DFT results

Hf2GeSiO8 (I-4), In substituting for Hf (site 1 of 2), 1 in 4 by DFT-PBE => a 4.846 Å, unit-cell edge length c 10.76 Å, average distance from the dopant site to its 8 nearest neighbors 2.296 Å, relative change in mean atomic volume 1.804 %
Ni, Ru substitutional (Ru_Ni), 1 in 27 by DFT-PBE => a 3.534 Å, average distance from the dopant site to its 12 nearest neighbors 2.510 Å, relative change in mean atomic volume 1.312 %